DFT results

formula & symmetry & method & direct absorption onset at α = 1 μm⁻¹ [eV] & calculated optical absorption onset relative to E_g [eV] & direct absorption onset at α = 10 μm⁻¹ [eV] & direct absorption coefficient at 589 nm [per μm] & ideal PCE at 0.5 μm absorber thickness (direct transitions only) [%] \\
\hline
W4ZnCu3O16 & P1 & r2SCAN shifted to the HSE06 gap & 3.58 & 0.19 & 4.10 & 0.00 & 0.8 \\